First-principles data

1. InC₃Te (P6̄m2, no. 187): r2SCAN+rVV10 net magnetization 0.0 μB/atom
2. Mg₄Ag₃ (P6₃/m, no. 176): r²SCAN net magnetization 0.0 μB/atom
3. Mn5VO8 (C2/m): r2SCAN+U (remark: the magnetic order is undecided) net magnetization 0.1 μB/atom
4. LiOH·H₂O (C2/m, no. 12): r2SCAN+rVV10 net magnetization 0.0 μB/atom
5. LiLaMgSb₂ (P3m1, no. 156): r²SCAN net magnetization 0.0 μB/atom
6. YPt₃ (P6₃/mmc, no. 194): GGA-PBE net magnetization 0.0 μB/atom
7. YAcOs₄P₄ (P4/mmm, no. 123): r²SCAN net magnetization 0.0 μB/atom
8. CsSnICl₂ (Cm, no. 8): HSE net magnetization 0.0 μB/atom
9. SrGeB₂Se₆ (P1, no. 1): HSEsol net magnetization 0.0 μB/atom
10. Hf4Re3Co (Im-3m): r²SCAN net magnetization 0.0 μB/atom
11. KAgReCl₆ (P4₂/mmc, no. 131): r²SCAN net magnetization 0.0 μB/atom
12. TlAgP₂S₆ (C2, no. 5): r2SCAN+rVV10 net magnetization 0.0 μB/atom
13. KGd₂N₂ (I4/mmm, no. 139): r²SCAN (remark: the magnetic order is undecided) net magnetization 0.0 μB/atom
14. K₆TiTe₄ (P6₃mc, no. 186): r²SCAN (remark: the magnetic order is undecided) net magnetization 0.2 μB/atom
15. Tl4BaTe3 (R-3m): r2SCAN+rVV10 net magnetization 0.0 μB/atom
16. KNaO (P4/nmm, no. 129): GGA-PBE net magnetization 0.0 μB/atom
17. Hf₂SbO₆ (P1̄, no. 2): r²SCAN net magnetization 0.0 μB/atom
18. BiF5 (I4/m): r2SCAN+D4 net magnetization 0.0 μB/atom
19. MnMoO₄ (I4₁/a, no. 88): r²SCAN net magnetization 0.0 μB/atom
20. KCrI₄ (R3̄, no. 148): GGA-PBE net magnetization 0.5 μB/atom
21. Rb₂MnF₅ (Cmc2₁, no. 36): r2SCAN+U+rVV10 (remark: the magnetic order is undecided) net magnetization 0.5 μB/atom
22. Ba₂CdH₆ (I4/mmm, no. 139): HSE net magnetization 0.0 μB/atom
23. rock salt ScAs (Fm3̄m, no. 225): r²SCAN net magnetization 0.0 μB/atom
24. NaLi₄TaO₅ (C2/m, no. 12): r²SCAN net magnetization 0.0 μB/atom
25. La₂CoO₃F₃ (C2/c, no. 15): r²SCAN net magnetization 0.0 μB/atom
26. CsAu₃Tl₂P₂ (R3̄m, no. 166): r2SCAN+rVV10 net magnetization 0.0 μB/atom
27. Ba₂SrSi₃O₉ (P1̄, no. 2): r²SCAN net magnetization 0.0 μB/atom
28. KTiCl₃ (P6₃/mmc, no. 194): r2SCAN+rVV10 net magnetization 0.0 μB/atom
29. Ca₄VO₅ (R3̄m, no. 166): r2SCAN+U+rVV10 net magnetization 0.0 μB/atom
30. LiUN₂ (I4₁/amd, no. 141): GGA-PBE net magnetization 0.2 μB/atom
31. InAl₃Te₆ (P1, no. 1): r²SCAN net magnetization 0.0 μB/atom
32. Sr₂PN₃ (Cmce, no. 64): HSE net magnetization 0.0 μB/atom